Calculated properties

At the HSE06 level, Sn substituting for Si in tetragonal SiS2 (I-42d) (1 in 16) shows an a-axis length of 5.624 angstrom, a lattice constant c of 8.732 angstrom, a mean dopant-site bond length (CN = 4) of 2.397 angstrom and a relative change in volume per atom of 1.837 %.
At the GGA-PBEsol level, Re substituting for Mn in Mn3Co8Si5 (Pm-3m) (1 in 6) shows a net magnetic moment of the simulation cell (spin only) of 33.85 μB and a maximum local spin moment of 3.133 μB.
According to GGA-PBEsol, the (010) MgZrNi2 surface (Amm2, no. 38) (5.0 Å thin film) has a surface energy per unit area of 1.8 J m-2.
According to r²SCAN, Cl substituting for S (site 3 of 6) in MgCd2Zn3S6 (P3m1) (1 in 24) has an a-axis length of 3.938 angstrom, a lattice constant c of 19.76 angstrom, a mean dopant-site bond length (CN = 4) of 2.643 angstrom and a relative change in volume per atom of 0.808 %.
At the PBEsol+DMFT level, a (110) surface slab of Zr3Ti2Zn (around 9 angstroms thick, outermost titanium swapped out for vanadium) shows a largest local d moment surviving at long times in the paramagnet of 0.869 μB, a maximum instantaneous local moment of a d shell of 2.203 μB and a QP mass enhancement of 1.265.
At the GGA-PBEsol level, the (11-20) IrCo2Pt surface (R-3m, no. 166) (5.3 Å thin film) shows a net magnetization of 1.1 μB per atom.
According to BLYP, the (110) Pd2In surface (C2/m, no. 12) (11.1 Å thin film) has a density of states within about 0.2 eV of the Fermi energy of 0.379 states/eV per atom.
At the r²SCAN level, aluminum replacing nickel (Al_Ni) (12-fold site) in Ti5Ni7 (P-3m1, no. 164) (site fraction 1/21) shows a ΔE_sub of -0.5 eV.
At the r²SCAN level, tellurium replacing tin (Te_Sn) in stannite Cu2CdSnS4 (I-42m, no. 121) (site fraction 1/4) shows a ΔE_sub of 2.5 eV.
According to PET-MAD-S 1.6 (machine-learned potential), the (100) Hf2Zr3Rh3 surface (Immm, no. 71) (8.5 Å thin film) has a surface energy per unit area of 2.3 J m-2.
At the r2SCAN+D3(BJ)-ATM level, the (110) surface of Sr2MgBi2 (Cmc21) (14.1 Å film) shows an EA of 2.3 eV.
According to mBEEF, the (0001) Nb3W4 surface (R-3m, no. 166) (12.9 Å thin film) has a work function of 3.5 eV.